First-principles data

## gaseous Mn(CF3)(CO)5, name: pentacarbonyl(trifluoromethyl)manganese
binary-encounter-Bethe (BEB) theory on G0W0 levels//ωB97X-D3(BJ) results
remark: not checked against measurements
rate coefficient for ionization by electron impact (Maxwell–Boltzmann distribution, k_BT_e = 2 eV): 3e-16 m³/s
rate coefficient for ionization by electron impact (Maxwell–Boltzmann distribution, k_BT_e = 3 eV): 2.5e-15 m³/s
rate coefficient for ionization by electron impact (Maxwell–Boltzmann distribution, k_BT_e = 5 eV): 1.8e-14 m³/s
rate coefficient for ionization by electron impact (Maxwell–Boltzmann distribution, k_BT_e = 10 eV): 1.2e-13 m³/s